Relaxed structures from a DFT study of interstitial B at the 30° Shockley partial in C (Fd-3m)

They can include metastable forms and reference structures, such as a clean host or a free molecule. Learned potentials proposed many of the starting structures, and made any amorphous part.

The defect in the perfect supercell (BC576, charge +2), relaxed in r2SCAN:
577
Lattice="13.0796 -12.3316 0 13.0796 12.3316 0 0 0 10.0687" pbc="T T T"
C 13.08 -10.79 0
C 14.532 -10.279 0.001
C 10.172 -8.735 0.001
C 14.53 -8.737 0.001
C 11.624 -8.224 0.002
C 15.982 -8.225 0.002
C 7.267 -6.679 0
C 11.623 -6.682 0.001
C 15.977 -6.683 0.003
C 8.719 -6.168 0.001
C 13.074 -6.17 0.003
C 17.424 -6.167 0.01
C 8.719 -4.626 0
C 13.071 -4.627 0.003
C 17.376 -4.62 0.032
C 5.816 -4.112 -0.001
C 10.17 -4.115 0.001
C 14.518 -4.113 0.007
C 10.171 -2.573 -0.001
C 14.521 -2.569 0.005
C 23.264 -2.565 0.001
C 18.841 -2.535 0.035
C 7.266 -2.059 -0.001
C 11.622 -2.061 0.001
C 15.969 -2.052 0.009
C 15.976 -0.51 0.006
C 20.318 -0.459 0.033
C 24.71 -0.511 -0.001
C 0.003 0 0
C 4.36 -0.003 -0.001
C 13.077 -0.006 0.001
C 17.427 0.009 0.009
C 21.792 0.01 0.011
C 17.433 1.549 0.005
C 21.797 1.548 0.004
C 14.532 2.052 0
C 18.886 2.065 0.007
C 23.251 2.056 0.003
C 18.891 3.602 0.002
C 15.988 4.109 0
C 20.345 4.112 0.003
C 7.264 5.637 0
C 17.443 6.165 0
B 8.805 7.644 0.048
C 18.782 -4.094 0.063
C 20.291 -1.96 0.064
C 10.913 6.153 1.249
C 12.352 -10.279 1.26
C 12.351 -8.737 1.26
C 16.71 -8.737 1.259
C 9.445 -8.222 1.261
C 13.803 -8.225 1.261
C 9.445 -6.681 1.26
C 13.8 -6.683 1.261
C 18.159 -6.681 1.262
C 6.541 -6.167 1.26
C 10.897 -6.17 1.261
C 15.25 -6.169 1.265
C 19.612 -6.167 1.261
C 6.542 -4.625 1.258
C 10.896 -4.627 1.26
C 15.236 -4.625 1.272
C 19.582 -4.618 1.278
C 7.993 -4.114 1.259
C 12.346 -4.115 1.262
C 16.674 -4.109 1.282
C 21.019 -4.076 1.271
C 3.637 -2.569 1.256
C 7.993 -2.572 1.257
C 12.347 -2.573 1.26
C 16.688 -2.562 1.275
C 21.052 -2.539 1.278
C 5.088 -2.058 1.258
C 9.444 -2.061 1.258
C 13.797 -2.059 1.263
C 22.522 -2.052 1.262
C 18.134 -2.037 1.284
C 0.729 -0.514 1.257
C 5.087 -0.516 1.257
C 9.446 -0.52 1.256
C 13.801 -0.516 1.26
C 18.149 -0.496 1.275
C 22.523 -0.51 1.263
C 2.181 -0.002 1.258
C 6.539 -0.004 1.257
C 10.899 -0.01 1.258
C 15.252 0 1.264
C 19.601 0.031 1.283
C 23.979 0 1.26
C 2.18 1.54 1.258
C 6.539 1.537 1.256
C 10.903 1.53 1.255
C 15.257 1.542 1.26
C 23.978 1.542 1.26
C 19.61 1.56 1.272
C 7.993 2.047 1.256
C 12.355 2.046 1.256
C 3.632 2.052 1.259
C 16.709 2.058 1.263
C 21.069 2.06 1.265
C 7.994 3.587 1.255
C 12.36 3.588 1.253
C 16.713 3.599 1.259
C 21.072 3.6 1.262
C 5.083 4.106 1.259
C 9.455 4.085 1.256
C 13.812 4.104 1.256
C 18.166 4.113 1.261
C 9.46 5.621 1.253
C 13.816 5.647 1.253
C 18.169 5.654 1.258
C 15.267 6.163 1.256
C 10.932 7.702 1.254
C 15.271 7.706 1.255
C 12.378 8.217 1.257
C 16.72 8.219 1.257
C 12.36 9.762 1.256
C 13.812 10.275 1.256
C 13.079 -10.791 2.517
C 14.532 -10.279 2.518
C 10.172 -8.736 2.519
C 14.531 -8.737 2.518
C 11.624 -8.225 2.519
C 15.983 -8.225 2.519
C 7.267 -6.679 2.518
C 11.623 -6.682 2.519
C 15.98 -6.682 2.521
C 8.719 -6.168 2.519
C 13.074 -6.17 2.521
C 17.432 -6.168 2.523
C 8.719 -4.626 2.517
C 13.07 -4.627 2.522
C 17.421 -4.624 2.532
C 5.816 -4.112 2.516
C 10.169 -4.115 2.518
C 14.517 -4.114 2.527
C 18.871 -4.108 2.537
C 5.815 -2.57 2.515
C 10.17 -2.573 2.517
C 14.521 -2.57 2.524
C 18.878 -2.561 2.533
C 23.253 -2.57 2.514
C 2.91 -2.057 2.515
C 7.266 -2.059 2.516
C 11.622 -2.062 2.518
C 15.97 -2.053 2.529
C 20.333 -2.04 2.537
C 2.908 -0.514 2.515
C 7.266 -0.517 2.515
C 11.625 -0.521 2.516
C 15.977 -0.51 2.525
C 20.337 -0.5 2.532
C 24.706 -0.515 2.517
C 0.001 -0.002 2.517
C 4.36 -0.002 2.516
C 8.719 -0.007 2.515
C 13.076 -0.006 2.518
C 17.428 0.008 2.529
C 21.795 0.003 2.524
C 4.36 1.54 2.516
C 8.721 1.534 2.513
C 13.081 1.535 2.515
C 17.434 1.549 2.524
C 21.797 1.544 2.522
C 10.176 2.041 2.513
C 5.813 2.051 2.516
C 14.532 2.052 2.517
C 18.887 2.065 2.527
C 23.251 2.054 2.52
C 5.812 3.594 2.515
C 10.18 3.58 2.511
C 14.537 3.594 2.514
C 18.891 3.603 2.522
C 7.266 4.105 2.513
C 11.633 4.099 2.51
C 15.989 4.109 2.517
C 20.345 4.112 2.521
C 7.265 5.649 2.513
C 11.637 5.643 2.507
C 15.993 5.651 2.514
C 8.72 6.159 2.501
C 13.09 6.159 2.51
C 17.443 6.165 2.516
C 8.713 7.71 2.503
C 13.096 7.704 2.511
C 17.446 7.708 2.515
C 10.177 8.219 2.501
C 14.545 8.218 2.514
C 14.539 9.762 2.514
C 11.629 10.274 2.514
C 12.352 -10.28 3.777
C 12.351 -8.737 3.777
C 16.711 -8.737 3.776
C 9.445 -8.223 3.778
C 13.804 -8.225 3.778
C 9.445 -6.681 3.777
C 13.802 -6.683 3.778
C 18.164 -6.681 3.778
C 6.541 -6.167 3.777
C 10.896 -6.17 3.778
C 15.254 -6.169 3.781
C 6.542 -4.625 3.775
C 10.895 -4.628 3.777
C 15.249 -4.626 3.783
C 19.615 -4.626 3.784
C 7.993 -4.114 3.776
C 12.345 -4.116 3.779
C 16.702 -4.112 3.788
C 21.072 -4.114 3.77
C 3.638 -2.569 3.773
C 7.993 -2.572 3.774
C 12.347 -2.573 3.777
C 16.702 -2.568 3.785
C 21.07 -2.568 3.785
C 5.088 -2.057 3.775
C 9.444 -2.061 3.775
C 13.797 -2.059 3.78
C 18.156 -2.052 3.789
C 22.526 -2.057 3.777
C 0.728 -0.515 3.774
C 5.088 -0.515 3.774
C 9.446 -0.52 3.773
C 13.801 -0.517 3.777
C 18.159 -0.509 3.785
C 22.525 -0.514 3.779
C 2.181 -0.002 3.775
C 6.54 -0.004 3.774
C 10.899 -0.011 3.773
C 15.252 0 3.78
C 19.613 0.005 3.788
C 23.979 -0.002 3.777
C 2.18 1.54 3.775
C 6.54 1.538 3.773
C 10.903 1.528 3.769
C 15.257 1.542 3.777
C 19.616 1.548 3.784
C 23.978 1.54 3.777
C 7.994 2.048 3.772
C 12.356 2.045 3.771
C 3.633 2.052 3.776
C 16.709 2.058 3.779
C 21.07 2.056 3.781
C 7.995 3.59 3.769
C 12.361 3.586 3.767
C 16.713 3.599 3.776
C 21.072 3.598 3.779
C 5.085 4.107 3.776
C 9.451 4.097 3.763
C 13.813 4.104 3.77
C 18.166 4.114 3.778
C 9.453 5.642 3.756
C 13.818 5.646 3.767
C 18.169 5.654 3.775
C 6.538 6.162 3.776
C 10.909 6.157 3.76
C 15.268 6.162 3.771
C 10.909 7.702 3.757
C 15.273 7.706 3.769
C 12.365 8.217 3.764
C 16.721 8.22 3.773
C 12.358 9.76 3.77
C 13.811 10.274 3.772
C 13.079 -10.792 5.034
C 14.532 -10.279 5.035
C 10.172 -8.737 5.036
C 14.531 -8.737 5.035
C 11.624 -8.225 5.036
C 15.984 -8.224 5.036
C 7.267 -6.679 5.035
C 11.623 -6.683 5.036
C 15.983 -6.682 5.037
C 8.719 -6.168 5.036
C 13.075 -6.17 5.037
C 17.437 -6.168 5.039
C 8.719 -4.627 5.034
C 13.072 -4.628 5.036
C 17.434 -4.626 5.044
C 5.816 -4.112 5.034
C 10.169 -4.115 5.036
C 14.521 -4.114 5.038
C 18.892 -4.111 5.049
C 5.815 -2.57 5.032
C 10.17 -2.573 5.034
C 14.523 -2.571 5.037
C 18.887 -2.568 5.046
C 23.258 -2.574 5.029
C 2.911 -2.057 5.032
C 7.266 -2.059 5.034
C 11.622 -2.062 5.035
C 15.974 -2.055 5.039
C 20.343 -2.059 5.049
C 2.909 -0.514 5.032
C 7.266 -0.517 5.032
C 11.625 -0.521 5.032
C 15.979 -0.512 5.038
C 20.343 -0.512 5.044
C 24.707 -0.516 5.034
C 0.001 -0.003 5.034
C 4.361 -0.002 5.033
C 8.719 -0.007 5.032
C 13.076 -0.006 5.034
C 17.431 0.005 5.04
C 21.797 -0.002 5.04
C 4.36 1.54 5.033
C 8.721 1.533 5.028
C 13.081 1.535 5.031
C 17.435 1.546 5.037
C 21.798 1.541 5.038
C 10.178 2.037 5.024
C 5.813 2.051 5.033
C 14.532 2.051 5.034
C 18.888 2.061 5.038
C 23.251 2.052 5.037
C 5.814 3.594 5.032
C 10.185 3.572 5.015
C 14.537 3.593 5.03
C 18.892 3.601 5.036
C 7.268 4.103 5.03
C 11.637 4.095 5.021
C 15.989 4.109 5.033
C 20.345 4.111 5.037
C 7.27 5.646 5.028
C 11.646 5.637 5.014
C 15.993 5.651 5.03
C 8.729 6.146 5.013
C 13.096 6.157 5.021
C 17.443 6.165 5.033
C 8.731 7.697 5.011
C 13.105 7.702 5.016
C 17.446 7.708 5.031
C 10.192 8.214 5.013
C 14.549 8.218 5.024
C 14.54 9.762 5.029
C 11.631 10.273 5.03
C 9.482 5.589 6.243
C 10.968 7.691 6.244
C 12.352 -10.28 6.294
C 12.351 -8.737 6.294
C 16.712 -8.736 6.293
C 9.445 -8.223 6.295
C 13.803 -8.225 6.295
C 9.445 -6.681 6.294
C 13.802 -6.683 6.294
C 18.165 -6.682 6.295
C 6.541 -6.167 6.293
C 10.897 -6.17 6.295
C 15.253 -6.169 6.295
C 6.542 -4.625 6.292
C 10.896 -4.628 6.293
C 15.246 -4.626 6.294
C 19.625 -4.632 6.314
C 7.993 -4.114 6.293
C 12.346 -4.116 6.295
C 16.693 -4.11 6.294
C 21.098 -4.132 6.282
C 3.638 -2.569 6.29
C 7.993 -2.572 6.292
C 12.348 -2.573 6.293
C 16.697 -2.566 6.296
C 21.08 -2.576 6.314
C 5.088 -2.057 6.292
C 9.444 -2.061 6.292
C 13.798 -2.059 6.295
C 22.529 -2.061 6.295
C 18.147 -2.046 6.296
C 0.729 -0.515 6.291
C 5.088 -0.515 6.291
C 9.446 -0.52 6.29
C 13.802 -0.517 6.293
C 18.155 -0.504 6.296
C 22.525 -0.516 6.296
C 2.182 -0.002 6.292
C 6.54 -0.004 6.291
C 10.9 -0.011 6.29
C 15.253 -0.001 6.295
C 19.608 0.013 6.295
C 23.979 -0.003 6.295
C 2.18 1.54 6.292
C 6.54 1.537 6.29
C 10.904 1.528 6.285
C 15.258 1.541 6.293
C 23.978 1.54 6.294
C 19.614 1.551 6.295
C 7.994 2.045 6.288
C 12.356 2.045 6.288
C 3.633 2.053 6.293
C 16.709 2.057 6.295
C 21.07 2.057 6.296
C 7.998 3.585 6.283
C 12.362 3.586 6.284
C 16.714 3.598 6.292
C 21.072 3.598 6.295
C 5.086 4.107 6.293
C 9.465 4.069 6.266
C 13.813 4.103 6.287
C 18.166 4.112 6.294
C 13.819 5.646 6.284
C 18.169 5.653 6.292
C 10.932 6.14 6.266
C 6.543 6.16 6.294
C 15.269 6.162 6.288
C 15.273 7.706 6.285
C 12.396 8.213 6.267
C 16.721 8.219 6.289
C 12.364 9.759 6.284
C 13.813 10.275 6.289
C 8.907 7.571 7.379
C 18.835 -4.091 7.548
C 5.815 -2.57 7.55
C 23.258 -2.585 7.54
C 2.911 -2.057 7.549
C 20.305 -2.013 7.549
C 2.909 -0.514 7.55
C 7.266 -0.518 7.549
C 11.625 -0.521 7.55
C 8.719 -0.008 7.549
C 8.722 1.532 7.546
C 13.081 1.535 7.548
C 10.18 2.035 7.543
C 5.814 3.594 7.55
C 10.188 3.567 7.536
C 14.537 3.593 7.548
C 7.27 4.101 7.549
C 11.639 4.093 7.541
C 7.281 5.649 7.539
C 11.648 5.635 7.537
C 15.992 5.651 7.548
C 8.783 6.05 7.487
C 13.098 6.156 7.542
C 13.111 7.701 7.536
C 17.445 7.707 7.549
C 10.3 8.196 7.489
C 14.552 8.217 7.543
C 14.541 9.761 7.547
C 13.079 -10.792 7.551
C 14.532 -10.279 7.552
C 10.172 -8.736 7.553
C 14.531 -8.737 7.552
C 11.624 -8.225 7.553
C 15.983 -8.224 7.553
C 7.267 -6.679 7.552
C 11.623 -6.682 7.552
C 15.98 -6.682 7.553
C 8.719 -6.168 7.553
C 13.074 -6.17 7.554
C 17.432 -6.167 7.553
C 8.719 -4.627 7.551
C 13.072 -4.627 7.553
C 17.404 -4.621 7.55
C 5.816 -4.112 7.551
C 10.17 -4.115 7.552
C 14.52 -4.113 7.554
C 10.171 -2.573 7.551
C 14.522 -2.57 7.554
C 18.858 -2.547 7.554
C 7.266 -2.059 7.551
C 11.622 -2.061 7.552
C 15.972 -2.053 7.556
C 15.977 -0.511 7.554
C 20.329 -0.486 7.551
C 24.707 -0.516 7.551
C 0.001 -0.003 7.551
C 4.361 -0.002 7.551
C 13.077 -0.006 7.551
C 17.428 0.007 7.556
C 21.794 0.003 7.554
C 4.36 1.54 7.55
C 17.434 1.547 7.554
C 21.797 1.544 7.554
C 5.814 2.051 7.55
C 14.532 2.051 7.551
C 18.887 2.062 7.554
C 23.251 2.054 7.554
C 18.891 3.601 7.552
C 15.988 4.109 7.55
C 20.345 4.111 7.553
C 17.443 6.165 7.551
C 11.633 10.272 7.55
C 8.553 7.823 8.658
C 12.352 -10.28 8.811
C 12.351 -8.737 8.811
C 16.711 -8.736 8.81
C 9.445 -8.222 8.812
C 13.803 -8.225 8.812
C 9.445 -6.681 8.811
C 13.801 -6.683 8.812
C 18.16 -6.678 8.812
C 6.541 -6.167 8.811
C 10.897 -6.17 8.812
C 15.251 -6.169 8.813
C 19.62 -6.156 8.819
C 6.542 -4.625 8.809
C 10.896 -4.627 8.81
C 15.241 -4.625 8.814
C 7.993 -4.114 8.81
C 12.346 -4.115 8.812
C 16.682 -4.107 8.82
C 3.637 -2.57 8.807
C 7.993 -2.572 8.809
C 12.347 -2.573 8.811
C 16.691 -2.563 8.818
C 5.088 -2.058 8.809
C 9.444 -2.061 8.81
C 13.798 -2.059 8.813
C 22.515 -2.062 8.82
C 18.137 -2.038 8.823
C 0.73 -0.514 8.808
C 5.087 -0.516 8.808
C 9.446 -0.52 8.808
C 13.802 -0.516 8.811
C 18.15 -0.499 8.818
C 22.52 -0.512 8.813
C 2.182 -0.002 8.809
C 6.54 -0.005 8.809
C 10.9 -0.01 8.809
C 15.252 0 8.813
C 19.602 0.023 8.821
C 23.978 -0.002 8.812
C 2.18 1.541 8.809
C 6.54 1.536 8.807
C 10.904 1.529 8.806
C 15.257 1.542 8.81
C 23.977 1.541 8.811
C 19.611 1.555 8.814
C 7.994 2.044 8.806
C 12.356 2.045 8.807
C 3.633 2.053 8.81
C 16.709 2.058 8.813
C 21.069 2.059 8.814
C 7.997 3.584 8.805
C 12.361 3.586 8.804
C 16.713 3.599 8.81
C 21.072 3.599 8.812
C 5.085 4.108 8.811
C 9.467 4.068 8.796
C 13.812 4.104 8.806
C 18.165 4.113 8.812
C 9.478 5.585 8.79
C 13.818 5.646 8.804
C 18.168 5.653 8.809
C 10.927 6.144 8.799
C 15.268 6.162 8.807
C 10.971 7.697 8.79
C 15.272 7.705 8.805
C 12.397 8.212 8.796
C 16.72 8.219 8.808
C 12.365 9.76 8.805
C 13.814 10.275 8.807
C 19.441 -4.588 8.867
C 20.977 -2.416 8.868
C 20.636 -3.804 8.967
C 5.815 -2.57 10.067
C 2.911 -2.057 10.067
C 2.908 -0.515 10.067
C 7.266 -0.517 10.067
C 11.625 -0.52 10.068
C 8.719 -0.007 10.067
C 4.359 1.539 10.067
C 8.721 1.533 10.065
C 13.081 1.536 10.067
C 5.811 2.049 10.067
C 10.178 2.039 10.066
C 5.81 3.589 10.067
C 10.184 3.574 10.063
C 14.537 3.594 10.066
C 7.26 4.095 10.065
C 11.636 4.096 10.063
C 11.642 5.639 10.061
C 15.992 5.651 10.066
C 8.734 6.06 10.054
C 13.094 6.158 10.063
C 13.103 7.702 10.063
C 17.445 7.707 10.067
C 10.275 8.239 10.054
C 14.548 8.217 10.066
C 14.54 9.761 10.066
C 11.636 10.283 10.066
